Simulation summary

Li2Se2AsPS2 (Pm), 1/1 SL
functional: DFT-PBEsol
shear modulus (Hill average): 23.82 GPa
Young's modulus (Hill average): 58.72 GPa
Poisson's ratio (Hill average): 0.233
longitudinal speed of sound in a polycrystal: 4.291 km/s
transverse speed of sound in a polycrystal: 2.532 km/s
elastic Debye temperature: 312.5 K

L12 PtCo3
functional: MACE-MPA-0 (machine-learned potential)
shear modulus (Hill average): 115.6 GPa
Young's modulus (Hill average): 294.3 GPa
elastic constant C11: 326.6 GPa
elastic constant C12: 161.1 GPa
elastic constant C44: 144.5 GPa
highest zone-centre vibration of the computed cell: 190.9 cm⁻¹

Zr6Si2BC (Amm2), 2/2 SL
functional: PET-OMat-S (machine-learned potential)
shear modulus (Hill average): 73.12 GPa
Young's modulus (Hill average): 186.3 GPa
Poisson's ratio (Hill average): 0.274
longitudinal speed of sound in a polycrystal: 6.300 km/s
transverse speed of sound in a polycrystal: 3.516 km/s
elastic Debye temperature: 448.2 K

Ti4In intermetallic (Immm)
functional: PET-OMat-S (machine-learned potential)
shear modulus (Hill average): 37.22 GPa
Young's modulus (Hill average): 99.16 GPa
Poisson's ratio (Hill average): 0.332
longitudinal speed of sound in a polycrystal: 5.153 km/s
transverse speed of sound in a polycrystal: 2.583 km/s
elastic Debye temperature: 327.7 K

magnesium yttrium copper phosphide (MgYCuP2) (P3m1)
functional: PET-OMAD-S (machine-learned potential)
shear modulus (Hill average): 44.70 GPa
Young's modulus (Hill average): 113.1 GPa
elastic constant C11: 165.5 GPa
elastic constant C12: 52.16 GPa
elastic constant C13: 52.66 GPa
elastic constant C33: 97.35 GPa

cobalt zinc silicide (Co2ZnSi) (P4/mmm)
functional: PET-OMat-S (machine-learned potential)
shear modulus (Hill average): 85.57 GPa
Young's modulus (Hill average): 221.6 GPa
elastic constant C11: 295.8 GPa
elastic constant C12: 116.3 GPa
elastic constant C13: 148.8 GPa
elastic constant C33: 211.3 GPa

AgAuCu4 intermetallic (Amm2), 1/1 SL
functional: EAM (force field)
shear modulus (Hill average): 20.10 GPa
Young's modulus (Hill average): 57.06 GPa
highest zone-centre vibration of the computed cell: 210.3 cm⁻¹
Poisson's ratio (Hill average): 0.419
longitudinal speed of sound in a polycrystal: 3.595 km/s
transverse speed of sound in a polycrystal: 1.341 km/s

VAgAu (Cm), 1 + 1 superlattice
functional: PET-OMAD-S (machine-learned potential)
shear modulus (Hill average): 57.51 GPa
Young's modulus (Hill average): 151.3 GPa
highest zone-centre vibration of the computed cell: 257.5 cm⁻¹
Poisson's ratio (Hill average): 0.316
longitudinal speed of sound in a polycrystal: 4.108 km/s
transverse speed of sound in a polycrystal: 2.132 km/s

titanium vanadium boride (TiVB2) (C2/m), 2/2 SL
functional: PET-OMAD-S (machine-learned potential)
shear modulus (Hill average): 186.3 GPa
Young's modulus (Hill average): 434.9 GPa
Poisson's ratio (Hill average): 0.167
longitudinal speed of sound in a polycrystal: 9.447 km/s
transverse speed of sound in a polycrystal: 5.972 km/s
elastic Debye temperature: 921.3 K

Pd4Al3Ga3 intermetallic (P2/m), 1/1 SL
functional: PET-OMat-S (machine-learned potential)
shear modulus (Hill average): 46.13 GPa
Young's modulus (Hill average): 121.8 GPa
Poisson's ratio (Hill average): 0.321
longitudinal speed of sound in a polycrystal: 4.935 km/s
transverse speed of sound in a polycrystal: 2.535 km/s
elastic Debye temperature: 331.6 K

titanium niobium carbide (TiNbC) (P-3m1), 2/2 SL
functional: MACE-MPA-0 (machine-learned potential)
shear modulus (Hill average): 53.62 GPa
Young's modulus (Hill average): 145.5 GPa
elastic constant C11: 345.5 GPa
elastic constant C12: 127.6 GPa
elastic constant C13: 77.22 GPa
elastic constant C33: 284.2 GPa

TaTiSi (P4/nbm), 2 + 2 superlattice
functional: PET-MAD-S 1.6 (machine-learned potential)
shear modulus (Hill average): 97.35 GPa
Young's modulus (Hill average): 240.3 GPa
Poisson's ratio (Hill average): 0.234
longitudinal speed of sound in a polycrystal: 5.574 km/s
transverse speed of sound in a polycrystal: 3.284 km/s
elastic Debye temperature: 432.2 K

GeS2 (I-42d)
functional: DFT (r2SCAN)
shear modulus (Hill average): 16.51 GPa
Young's modulus (Hill average): 40.41 GPa
elastic constant C11: 46.08 GPa
elastic constant C12: -0.69 GPa
elastic constant C13: 25.20 GPa
elastic constant C33: 46.15 GPa
measured: GeS2 (amorphous): shear modulus = 6.06 GPa (glass, listed for glass transition range), Young's modulus = 20 GPa

cobalt platinum nickel silicide (CoPtNiSi3) (R3m)
functional: PET-OMat-S (machine-learned potential)
shear modulus (Hill average): 17.36 GPa
Young's modulus (Hill average): 50.12 GPa
elastic constant C11: 185.3 GPa
elastic constant C12: 153.4 GPa
elastic constant C13: 136.8 GPa
elastic constant C33: 145.0 GPa

calcium lanthanum copper germanide (CaLaCu2Ge4) (Amm2)
functional: PET-OMat-S (machine-learned potential)
shear modulus (Hill average): 35.00 GPa
Young's modulus (Hill average): 90.38 GPa
highest zone-centre vibration of the computed cell: 246.4 cm⁻¹
Poisson's ratio (Hill average): 0.291
longitudinal speed of sound in a polycrystal: 4.385 km/s
transverse speed of sound in a polycrystal: 2.381 km/s

iron cobalt carbide (FeCoC) (P2/m), 1/1 SL
functional: PET-OMat-S (machine-learned potential)
shear modulus (Hill average): 97.02 GPa
Young's modulus (Hill average): 255.3 GPa
highest zone-centre vibration of the computed cell: 683.0 cm⁻¹
Poisson's ratio (Hill average): 0.316
longitudinal speed of sound in a polycrystal: 6.915 km/s
transverse speed of sound in a polycrystal: 3.587 km/s

LaNb2Si2C (P4/mmm)
functional: MACE-MPA-0 (machine-learned potential)
shear modulus (Hill average): 74.76 GPa
Young's modulus (Hill average): 192.4 GPa
elastic constant C11: 306.3 GPa
elastic constant C12: 122.6 GPa
elastic constant C13: 88.02 GPa
elastic constant C33: 192.3 GPa

Co3Ni intermetallic (C2/m)
functional: PET-OMat-S (machine-learned potential)
shear modulus (Hill average): 96.67 GPa
Young's modulus (Hill average): 244.3 GPa
Poisson's ratio (Hill average): 0.264
longitudinal speed of sound in a polycrystal: 5.775 km/s
transverse speed of sound in a polycrystal: 3.272 km/s
elastic Debye temperature: 489.6 K

Cd3MgSe2S2 (R3m), 2/2 SL
functional: PET-MAD-S 1.6 (machine-learned potential)
shear modulus (Hill average): 15.55 GPa
Young's modulus (Hill average): 42.56 GPa
elastic constant C11: 80.22 GPa
elastic constant C12: 42.81 GPa
elastic constant C13: 39.04 GPa
elastic constant C33: 82.64 GPa

Nb5Ru intermetallic (C2/m)
functional: PET-OMAD-S (machine-learned potential)
shear modulus (Hill average): 53.39 GPa
Young's modulus (Hill average): 145.5 GPa
highest zone-centre vibration of the computed cell: 222.0 cm⁻¹
Poisson's ratio (Hill average): 0.362
longitudinal speed of sound in a polycrystal: 5.150 km/s
transverse speed of sound in a polycrystal: 2.394 km/s

Mg4NiPdAl2 intermetallic (P-3m1), 2/2 SL
functional: EAM (force field)
shear modulus (Hill average): 16.73 GPa
Young's modulus (Hill average): 46.20 GPa
Poisson's ratio (Hill average): 0.381
longitudinal speed of sound in a polycrystal: 5.087 km/s
transverse speed of sound in a polycrystal: 2.233 km/s
elastic Debye temperature: 278.6 K

VGeO2 (R-3m)
functional: PET-OMat-S (machine-learned potential)
shear modulus (Hill average): 40.02 GPa
Young's modulus (Hill average): 108.4 GPa
elastic constant C11: 170.0 GPa
elastic constant C12: 111.7 GPa
elastic constant C13: 66.47 GPa
elastic constant C33: 301.5 GPa

titanium vanadium nitride (TiVN2) (P-3m1), 3/3 SL
functional: PET-OMat-S (machine-learned potential)
shear modulus (Hill average): 154.4 GPa
Young's modulus (Hill average): 390.1 GPa
Poisson's ratio (Hill average): 0.264
longitudinal speed of sound in a polycrystal: 9.165 km/s
transverse speed of sound in a polycrystal: 5.193 km/s
elastic Debye temperature: 820.6 K

CsKTlGaPb2 (Pm), 2/2 SL
functional: PET-OMat-S (machine-learned potential)
shear modulus (Hill average): 6.50 GPa
Young's modulus (Hill average): 16.81 GPa
Poisson's ratio (Hill average): 0.293
longitudinal speed of sound in a polycrystal: 1.906 km/s
transverse speed of sound in a polycrystal: 1.032 km/s
elastic Debye temperature: 101.1 K